Simulation summary

La3Ag4Ga2 (C2/m) / r2SCAN meta-GGA / absorptive part of the interband relative permittivity at 0.5 eV: 63 / absorptive part of the interband relative permittivity at 0.75 eV: 54 / absorptive part of the interband relative permittivity at 1 eV: 37 / absorptive part of the interband relative permittivity at 1.25 eV: 27 / absorptive part of the interband relative permittivity at 1.5 eV: 21 / absorptive part of the interband relative permittivity at 2 eV: 13
BaCu2GeS4 (I222) / r2SCAN meta-GGA / b-axis hole effective mass: 0.50 m0 / mh* (∥ c): 0.70 m0 / hole mass along the a-axis: 1.1 m0
FrPaO3 (Pm-3m) / r2SCAN meta-GGA / Vzz at the Fr nucleus: 0.00 ×10²¹ V/m² / Vzz at the Pa nucleus: 0.00 ×10²¹ V/m² / Vzz at the O nucleus: 1.52 ×10²¹ V/m² / O-site field-gradient asymmetry parameter: 0.00 / absolute value of the nuclear quadrupole coupling constant of oxygen: 0.939 MHz / position of the highest-frequency peak in the oxygen NQR spectrum: 0.282 MHz
Mg2CrV3S8 (R-3m) / r2SCAN meta-GGA / calculated bandgap: 0.28 eV
USnCl6 (P-31c) / r2SCAN+U / U 6d orbital occupancy per atom: 2.1 / U 5f orbital occupancy per atom: 2.7 / occupied U 5f band centre relative to the VBM: -1.12 eV / Sn 5s orbital occupancy per atom: 1.9 / occupied Sn 5s band centre relative to the VBM: -4.89 eV / Sn 5p orbital occupancy per atom: 1.2
Sc4Ni2RhZn (R-3m) / r2SCAN meta-GGA / abs. cross section per particle volume (small sphere in water, 400–700 nm): 21 μm²/μm³ / abs. cross section per particle volume (small sphere in water, 700–1350 nm): 8.5 μm²/μm³
Ba2Eu3Cu2Mn2O12 (I4/mmm) / r2SCAN+U / calculated bandgap: 0.00 eV
CrMoO4 (I41md) / r2SCAN+U shifted to the HSE06 gap / calculated absorption onset energy minus bandgap: 0.26 eV / threshold energy for direct absorption of 10 per micrometer: 1.99 eV / direct contribution to the absorption coefficient at 589 nm: 11 per μm / ideal solar conversion efficiency of a 0.5 micron thick PV cell without phonon-assisted absorption: 21.3 %